{"formula": "ordered Cd0.5Zn0.5O", "sg": "P3m1", "case": "N incorporated on the O sublattice (next to 4 Zn), 1 out of 16", "xc": "SevenNet-0 (machine-learned potential)", "ΔE_sub [eV]": 4.28}
{"formula": "Ta2NbWAl12", "sg": "Pmmm", "case": "Zn incorporated on the Al sublattice (site 1 of 6), 1 out of 24", "xc": "DFT-PBEsol", "ΔE_sub [eV]": -0.08}
{"formula": "Ga2AlAs3", "sg": "Imm2", "case": "Ge incorporated on the Ga sublattice, 1 out of 10", "xc": "DFT-PBEsol", "ΔE_sub [eV]": 1.35}
{"formula": "LaRu2Al2B", "sg": "P4/mmm", "case": "Mn incorporated on the Ru sublattice, 1 out of 8", "xc": "rev-vdW-DF2", "remark": "doubtful: it includes the strain energy of another functional's geometry", "ΔE_sub [eV]": 0.93}
{"formula": "ScAgP2S6", "sg": "P-31c", "case": "Ca incorporated on the Sc sublattice, 1 out of 4", "xc": "MACE-MPA-0+D3(BJ) (machine-learned potential)", "ΔE_sub [eV]": 0.73}
{"formula": "Y2CO", "sg": "R-3m", "case": "Cl incorporated on the O sublattice, 1 out of 7", "xc": "DFT-PBEsol", "remark": "doubtful", "ΔE_sub [eV]": 3.00}
{"formula": "NbC", "sg": "F-43m", "case": "Al substituting for Nb, 1 in 16", "xc": "DFT-PBE", "ΔE_sub [eV]": 0.83}
{"formula": "ilmenite-type MgGeO3", "sg": "R-3", "case": "Ag substituting for Mg, 1 in 8", "xc": "DFT (r2SCAN)", "ΔE_sub [eV]": 7.19}
{"formula": "ordered Ta0.5Nb0.5Al3", "sg": "Cmmm", "case": "W incorporated on the Nb sublattice, 1-in-4 doping, with -0.75% equibiaxial strain parallel to (010), a {001} plane of the underlying tetragonal lattice", "xc": "MACE-MPA-0 (machine-learned potential)", "ΔE_sub [eV]": 1.01}
{"formula": "ThNiIn", "sg": "P31m", "case": "Al incorporated on the In sublattice, 1 out of 9", "xc": "DFT-PBEsol", "ΔE_sub [eV]": -0.26}
{"formula": "trigonal SrGe2", "case": "Ca incorporated on the Sr sublattice, 1 out of 9", "xc": "PET-MAD-S 1.6 (machine-learned potential)", "ΔE_sub [eV]": 0.15}
{"formula": "TiMoSi2", "sg": "Pmm2", "case": "In incorporated on the Si sublattice (next to 2 Mo, 6 Si and 4 Ti), 1 out of 16", "xc": "DFT-PBEsol", "remark": "doubtful: it includes the strain energy of another functional's geometry", "ΔE_sub [eV]": 1.68}
{"formula": "ScInAl2N4", "sg": "Pm", "case": "Ge substituting for N (next to 3 Al and 1 In), 1 in 16", "xc": "optB88-vdW", "remark": "doubtful: it includes the strain energy of another functional's geometry", "ΔE_sub [eV]": 4.91}
{"formula": "SnSi2Ge3", "sg": "P3m1", "case": "Bi incorporated on the Si sublattice (site 2 of 2), 1 out of 8", "xc": "PET-OMAD-S (machine-learned potential)", "ΔE_sub [eV]": 0.83}
{"formula": "rocksalt SnSb", "sg": "Fm-3m", "case": "Si incorporated on the Sb sublattice, 1 out of 16", "xc": "DFT-PBEsol", "ΔE_sub [eV]": 0.87}
{"formula": "Sr3Si2Sb4", "sg": "C2/c", "case": "S incorporated on the Sb sublattice (next to 1 Si), 1 out of 16", "xc": "r²SCAN+rVV10", "remark": "doubtful: it includes the strain energy of another functional's geometry", "ΔE_sub [eV]": -1.31}
{"formula": "GeTiO3", "case": "Al incorporated on the Ge sublattice in a sheet, 1 out of 6", "xc": "SCAN", "remark": "doubtful: it includes the strain energy of another functional's geometry", "ΔE_sub [eV]": -2.44}
{"formula": "Ga4AsN3", "sg": "P-43m", "case": "Pb incorporated on the Ga sublattice, 1 out of 16", "xc": "PBE+D3", "remark": "doubtful: it includes the strain energy of another functional's geometry", "ΔE_sub [eV]": 2.11}
{"formula": "L12 LaSn3", "sg": "Pm-3m", "case": "As substituting for Sn, 1 in 24", "xc": "AM05", "ΔE_sub [eV]": -0.01}
{"formula": "In2O3", "sg": "R3m", "case": "Pb substituting for In (5-fold site), 1 in 14", "xc": "r²SCAN+rVV10", "ΔE_sub [eV]": 2.58}
{"formula": "TiSi2C3", "sg": "P3m1", "case": "Ta substituting for Ti (site 1 of 2), 1 in 8", "xc": "AM05", "remark": "doubtful: it includes the strain energy of another functional's geometry", "ΔE_sub [eV]": 0.84}
{"formula": "NiBr2", "case": "S incorporated on the Br sublattice in a sheet, 1 out of 24", "xc": "DFT-PBEsol", "ΔE_sub [eV]": 1.02}
{"formula": "CeCu2Ge2", "sg": "I4/mmm", "case": "Ga substituting for Ge, 1 in 10", "xc": "DFT-PBE", "ΔE_sub [eV]": 0.12}
{"formula": "VSiC2", "sg": "R3m", "case": "Fe incorporated on the vanadium sublattice, 1 out of 7", "xc": "DFT-PBE", "remark": "doubtful: it includes the strain energy of another functional's geometry", "ΔE_sub [eV]": 1.02}